Calculated properties

- BAs (F-43m) with Ge on 1.56% of the As sites (5.7×10²⁰ cm⁻³), periodic array of neutral dopants, at the undoped r2SCAN lattice, no spin-orbit coupling: LAK on r²SCAN geometries (remark: not checked against measurements) zone-folding-corrected Fermi velocity ratio vF(doped)/vF(undoped band) 0.97, unfolded spectral weight at the Fermi level 93 %, relative Ge weight in the band's Fermi-surface states 3.6 %, projection of the pristine host band onto the atom the dopant replaces, at the Fermi surface 0.8 %
- AlP (F-43m) with C on 1.56% of the P sites (3.8×10²⁰ cm⁻³), periodic array of neutral dopants, at the undoped r2SCAN lattice, no spin-orbit coupling: r2SCAN (remark: not checked against measurements) zone-folding-corrected Fermi velocity ratio vF(doped)/vF(undoped band) 0.98, unfolded spectral weight at the Fermi level 98 %, relative C weight in the band's Fermi-surface states 1.4 %, projection of the pristine host band onto the atom the dopant replaces, at the Fermi surface 1.3 %
- heavily doped InP (F-43m) with 3.12% substitution of In by Ca ([Ca] = 6.1×10²⁰ cm⁻³), non-SOC calculation, ordered array of charge-neutral dopants, undoped r2SCAN+rVV10 cell parameters: TASK on r²SCAN geometries (remark: not checked against measurements) zone-folding-corrected Fermi velocity ratio vF(doped)/vF(undoped band) 0.82, unfolded spectral weight at the Fermi level 86 %, relative Ca weight in the band's Fermi-surface states 2.2 %, projection of the pristine host band onto the atom the dopant replaces, at the Fermi surface 0.8 %
- bulk BAs (F-43m) in which Mg substitutes for 3.12% of the B (N_Mg = 1.1×10²¹ cm⁻³), without spin-orbit coupling, periodic arrangement of neutral dopant atoms, undoped bulk r2SCAN cell dimensions: r2SCAN (remark: not checked against measurements; the mass is rough, as the band is strongly mixed) zone-folding-corrected Fermi velocity ratio vF(doped)/vF(undoped band) 0.87
- zinc-blende SiC (3C, F-43m) containing 7.6×10²⁰ Mg atoms/cm³ in place of 1.56% of the C atoms, neutral dopants in a periodic supercell, lattice constants fixed at the undoped r2SCAN values, 3m site symmetry, without SOC: TASK on r²SCAN geometries (remark: not checked against measurements; another form is close in energy, and other methods may prefer it) normalized valence-band group velocity (to the undoped band), corrected for dopant-superlattice folding, at the one-hole-per-dopant level 0.90, Bloch spectral weight retained by the unfolded valence band at the level corresponding to one hole per dopant 83 %, Mg contribution to the valence band at the one-hole-per-dopant level 0.1 %, pristine-crystal projected weight of the VB on the substituted atom at the level one hole per dopant would reach 1.1 %
- Si3Ge in the P-4m2 structure with 0.521% substitution of Si by P (dopant density 1.9×10²⁰ cm⁻³), ordered alloy, supercell with periodic neutral dopants, site neighbouring 4 Si, lattice constants from r2SCAN for the undoped host, -42m site, no spin-orbit: LAK on r²SCAN geometries (remark: not checked against measurements; another form is close in energy, and other methods may prefer it) zone-folding-corrected Fermi velocity ratio vF(doped)/vF(undoped band) 1, unfolded spectral weight at the Fermi level 98 %, relative P weight in the band's Fermi-surface states 0.9 %, projection of the pristine host band onto the atom the dopant replaces, at the Fermi surface 0.3 %
- Nb-doped InGaZnO4 (R3m, 4% of Ga sites, 4.9×10²⁰ cm⁻³), Ga and Zn on separate crystal planes, periodically arranged neutral dopants, cell fixed to the undoped r2SCAN one, site point group m, spin-orbit interaction omitted: TASK on r²SCAN geometries (remark: not checked against measurements) zone-folding-corrected Fermi velocity ratio vF(doped)/vF(undoped band) 0.96, unfolded spectral weight at the Fermi level 73 %, relative Nb weight in the band's Fermi-surface states 12 %, projection of the pristine host band onto the atom the dopant replaces, at the Fermi surface 0.7 %
- GaSb (F-43m) with S on 6.25% of the Sb sites (1.1×10²¹ cm⁻³), periodic array of neutral dopants, at the undoped r2SCAN+rVV10 lattice, no spin-orbit coupling: r2SCAN (remark: not checked against measurements; the mass is rough, as the band is strongly mixed) zone-folding-corrected Fermi velocity ratio vF(doped)/vF(undoped band) 0.89
- heavily doped InAs (F-43m) with 1.56% substitution of In by Hg ([Hg] = 2.8×10²⁰ cm⁻³), non-SOC calculation, ordered array of charge-neutral dopants, undoped r2SCAN+rVV10 cell parameters: TASK on r²SCAN geometries (remark: not checked against measurements) zone-folding-corrected Fermi velocity ratio vF(doped)/vF(undoped band) 0.95, unfolded spectral weight at the Fermi level 87 %, relative Hg weight in the band's Fermi-surface states 3.4 %, projection of the pristine host band onto the atom the dopant replaces, at the Fermi surface 0.4 %
- heavily Mg-doped GaAlAs2 (P-4m2) with 3.12% substitution on the Ga sublattice (3.4×10²⁰ cm⁻³), ordered alloy, neutral dopants in a periodic supercell, undoped r2SCAN lattice parameters, without SOC: LAK on r²SCAN geometries (remark: not checked against measurements) zone-folding-corrected Fermi velocity ratio vF(doped)/vF(undoped band) 0.94, unfolded spectral weight at the Fermi level 92 %, relative Mg weight in the band's Fermi-surface states 0.6 %, projection of the pristine host band onto the atom the dopant replaces, at the Fermi surface 0.5 %
- ZnTe (F-43m) with Sb on 1.56% of the Te sites (2.8×10²⁰ cm⁻³), periodic array of neutral dopants, at the undoped r2SCAN+rVV10 lattice, no spin-orbit coupling: TASK on r²SCAN geometries (remark: not checked against measurements; its carriers are neither clearly free nor bound) normalized valence-band group velocity (to the undoped band), corrected for dopant-superlattice folding, at the one-hole-per-dopant level 0.84, Bloch spectral weight retained by the unfolded valence band at the level corresponding to one hole per dopant 67 %, Sb contribution to the valence band at the one-hole-per-dopant level 14 %, pristine-crystal projected weight of the VB on the substituted atom at the level one hole per dopant would reach 1.3 %
- diamond (Fd-3m) with As_C defects at a concentration of 5.5×10²¹ cm⁻³ (site fraction 3.12%), without spin-orbit coupling, periodic arrangement of neutral dopant atoms, undoped bulk r2SCAN cell dimensions: HSE06 on r²SCAN geometries (remark: not checked against measurements) zone-folding-corrected Fermi velocity ratio vF(doped)/vF(undoped band) 0.97, unfolded spectral weight at the Fermi level 91 %, relative As weight in the band's Fermi-surface states 15 %, projection of the pristine host band onto the atom the dopant replaces, at the Fermi surface 3.1 %
- Al-doped GaN (P63mc, 6.25% of Ga sites substituted, 2.7×10²¹ cm⁻³), without spin-orbit coupling, periodic arrangement of neutral dopant atoms, undoped bulk r2SCAN cell dimensions: HSE06 on r²SCAN geometries (remark: not checked against measurements) folding-corrected conduction band slope dE/dk relative to the undoped band's, at the energy one electron per dopant would fill up to 1, spectral weight of the unfolded conduction band at the level corresponding to one electron per dopant 99 %, proportion of conduction-band wavefunction weight on Al sites at EF assuming one electron per dopant 0.8 %, replaced-atom character of the undoped conduction band at the energy corresponding to a filling of one electron per dopant 2.1 %
- oxygen-doped 2H-WSe2 (P63/mmc) at a doping level of 6.7×10²⁰ atoms/cm³ (2.08% Se-site substitution), ordered uncharged dopants in a bulk layered crystal, r2SCAN+rVV10-optimized lattice of the undoped material, spin-orbit effects ignored: r²SCAN on r²SCAN+rVV10 geometries (remark: not checked against measurements) folding-corrected conduction band slope dE/dk relative to the undoped band's, at the energy one electron per dopant would fill up to 0.96, spectral weight of the unfolded conduction band at the level corresponding to one electron per dopant 91 %, proportion of conduction-band wavefunction weight on O sites at EF assuming one electron per dopant 0.2 %, replaced-atom character of the undoped conduction band at the energy corresponding to a filling of one electron per dopant 0.5 %
- β-Ga2O3 (C2/m) with 4.17% Bi occupancy of the Ga sublattice (N_Bi = 1.6×10²¹ cm⁻³), neutral dopants periodically arranged on Cs sites with 6-fold oxygen coordination, undoped lattice constants from r2SCAN, SOC omitted: LAK on r²SCAN geometries (remark: not checked against measurements) folding-corrected conduction band slope dE/dk relative to the undoped band's, at the energy one electron per dopant would fill up to 0.96, spectral weight of the unfolded conduction band at the level corresponding to one electron per dopant 86 %, proportion of conduction-band wavefunction weight on Bi sites at EF assuming one electron per dopant 2.2 %, replaced-atom character of the undoped conduction band at the energy corresponding to a filling of one electron per dopant 2.1 %
- cubic SrTiO3 (Pm-3m) with Ta on 12.5% of the Ti sites (2.1×10²¹ cm⁻³), periodic array of neutral dopants, at the undoped r2SCAN lattice, no spin-orbit coupling: HSE06 on r²SCAN geometries (remark: not checked against measurements; forms that distort the whole host were lower) zone-folding-corrected Fermi velocity ratio vF(doped)/vF(undoped band) 1.07, unfolded spectral weight at the Fermi level 98 %, relative Ta weight in the band's Fermi-surface states 7.1 %, projection of the pristine host band onto the atom the dopant replaces, at the Fermi surface 12 %
- heavily O-doped Si3Ge (P-4m2) with 2.08% substitution on the Si sublattice (7.5×10²⁰ cm⁻³), ordered-alloy crystal, periodically repeated neutral dopant, C2v site next to 2 Si and 2 Ge, fixed undoped r2SCAN cell, no spin–orbit coupling: r2SCAN (remark: not checked against measurements) folding-corrected conduction band slope dE/dk relative to the undoped band's, at the energy one electron per dopant would fill up to 0.90, spectral weight of the unfolded conduction band at the level corresponding to one electron per dopant 84 %, proportion of conduction-band wavefunction weight on O sites at EF assuming one electron per dopant 1.4 %, replaced-atom character of the undoped conduction band at the energy corresponding to a filling of one electron per dopant 1.5 %
- anatase-phase TiO2 (space group I41/amd) with 1.56% of the Ti atoms replaced by Si (4.6×10²⁰ cm⁻³), without spin-orbit coupling, periodic arrangement of neutral dopant atoms, undoped bulk r2SCAN cell dimensions: LAK on r²SCAN geometries (remark: not checked against measurements) folding-corrected conduction band slope dE/dk relative to the undoped band's, at the energy one electron per dopant would fill up to 0.98, spectral weight of the unfolded conduction band at the level corresponding to one electron per dopant 98 %, proportion of conduction-band wavefunction weight on Si sites at EF assuming one electron per dopant 0.0 %, replaced-atom character of the undoped conduction band at the energy corresponding to a filling of one electron per dopant 1.5 %
- heavily doped GaAs (F-43m) with 3.12% substitution of Ga by B ([B] = 6.9×10²⁰ cm⁻³), without spin-orbit coupling, periodic arrangement of neutral dopant atoms, undoped bulk r2SCAN cell dimensions: r2SCAN (remark: not checked against measurements) folding-corrected conduction band slope dE/dk relative to the undoped band's, at the energy one electron per dopant would fill up to 0.98, spectral weight of the unfolded conduction band at the level corresponding to one electron per dopant 85 %, proportion of conduction-band wavefunction weight on B sites at EF assuming one electron per dopant 3.9 %, replaced-atom character of the undoped conduction band at the energy corresponding to a filling of one electron per dopant 1.9 %
- bulk GaSb (F-43m) in which Te substitutes for 6.25% of the Sb (N_Te = 1.1×10²¹ cm⁻³), non-SOC calculation, ordered array of charge-neutral dopants, undoped r2SCAN+rVV10 cell parameters: HSE06 on r²SCAN geometries (remark: not checked against measurements) zone-folding-corrected Fermi velocity ratio vF(doped)/vF(undoped band) 0.98, unfolded spectral weight at the Fermi level 93 %, relative Te weight in the band's Fermi-surface states 5.4 %, projection of the pristine host band onto the atom the dopant replaces, at the Fermi surface 3.3 %
- α-Ga2O3:Si (R-3c) with Si_Ga on 3.12% of Ga sites, 1.3×10²¹ cm⁻³, without spin-orbit coupling, periodic arrangement of neutral dopant atoms, undoped bulk r2SCAN cell dimensions: r2SCAN (remark: not checked against measurements) zone-folding-corrected Fermi velocity ratio vF(doped)/vF(undoped band) 0.99, unfolded spectral weight at the Fermi level 99 %, relative Si weight in the band's Fermi-surface states 0.8 %, projection of the pristine host band onto the atom the dopant replaces, at the Fermi surface 1.6 %
- heavily doped CdTe (F-43m) with 3.12% substitution of Cd by Cu ([Cu] = 4.5×10²⁰ cm⁻³), non-SOC calculation, ordered array of charge-neutral dopants, undoped r2SCAN+rVV10 cell parameters: r2SCAN (remark: not checked against measurements; the mass is rough, as the band is strongly mixed) zone-folding-corrected Fermi velocity ratio vF(doped)/vF(undoped band) 0.91
- In2O3 in the Ia-3 structure with 1.56% substitution of In by Pb (4.8×10²⁰ cm⁻³), neutral dopant in a periodic supercell, site coordinated by 6 O, undoped r2SCAN lattice parameters, site symmetry 2, without SOC: r2SCAN (remark: not checked against measurements; another form is close in energy, and other methods may prefer it; the mass is rough, as the band is strongly mixed) zone-folding-corrected Fermi velocity ratio vF(doped)/vF(undoped band) 0.77
- AlAs (F-43m) with C on 1.56% of the As sites (3.4×10²⁰ cm⁻³), periodic array of neutral dopants, at the undoped r2SCAN lattice, no spin-orbit coupling: LAK on r²SCAN geometries (remark: not checked against measurements) zone-folding-corrected Fermi velocity ratio vF(doped)/vF(undoped band) 0.98, unfolded spectral weight at the Fermi level 97 %, relative C weight in the band's Fermi-surface states 0.9 %, projection of the pristine host band onto the atom the dopant replaces, at the Fermi surface 1.3 %